Task: estimate the MACE-MPA-0 (machine-learned potential) result for a neutral N monovacancy (site 4 of 4) in GaAl5N6 (R3) (48-atom cell, from the pure elements).
Answer: defect formation energy 4.6 eV